Q: What does PBEsol ΔSCF on r2SCAN+rVV10 geometries give for a surface Ni atom (bonded to 4 Si, and to C and Al of the adsorbate; 0.3 Å above the adsorbate-free surface's top heavy atom) beside intact adsorbed AlMe3 on clean NiSi(010) (Pnma setting, b the shortest axis) (0.89 nm⁻² coverage) (remark: its lab check passed, but had no case like this; the thin slab distorts; the surface is metastable, as it has a lower form; at best metastable, as a reacted form is lower)?
A: The Ni 2p3/2 binding energy shift relative to the substrate peak is -0.51 eV.